{"compound": "single-layer WS2 with an amorphous HfO2 overlayer", "system": "Hf atom (bonded to 1 F at 1.91 Å and 6 O at 2.00 to 2.70 Å; bonded to the added F; 3.2 Å into the amorphous HfO2 from the interface) at an O dangling bond (backed by one Hf) with F in place of the O (charge 0; 1.5 Å into the amorphous HfO2 from the interface) in a stack", "method": "HSE06 on HSE06+D3(BJ) geometries", "remark": "one small model of the interface", "ground-state intrinsic atomic orbital (IAO) charge on the hafnium atom [e]": 1.64}
{"compound": "HfO2/Si(001)", "system": "Hf atom (bonded to 7 O at 2.06 to 2.23 Å; bonded to the added O; 2.3 Å into the amorphous HfO2 from the interface) at a Si dangling bond (backed by three Si) with added O (charge -1; 0.1 Å into the amorphous HfO2 from the interface) in a stack", "method": "HSE", "remark": "one small model of the interface", "ground-state intrinsic atomic orbital (IAO) charge on the hafnium atom [e]": 1.54}
{"compound": "a-HfO2/a-In2O3 stack", "system": "Hf atom (bonded to 6 O at 2.00 to 2.20 Å; 3.0 Å from the defect's centre; 0.5 Å into the amorphous HfO2 from the interface) at an O vacancy with added N (charge +5; 0.4 Å into the amorphous In2O3 from the interface) in a stack", "method": "HSE", "remark": "one small model of the interface; includes a wider rearrangement of the stack; an unsure alignment; atoms move off their sites; the passivant doesn't stay bonded at the defect; a lower structure may be missing", "ground-state intrinsic atomic orbital (IAO) charge on the hafnium atom [e]": 1.58}
{"compound": "orthorhombic Hf0.5Zr0.5O2(100) on amorphous Al2O3", "system": "Hf atom (bonded to 6 O at 2.01 to 2.22 Å; 2.2 Å from the defect's centre; 1.1 Å into the orthorhombic Hf0.5Zr0.5O2 from the interface) at an O vacancy (charge +2; at the interface) in a stack", "method": "HSE", "remark": "one small model of the interface; the alloy is an ordered stand-in", "ground-state intrinsic atomic orbital (IAO) charge on the hafnium atom [e]": 1.65}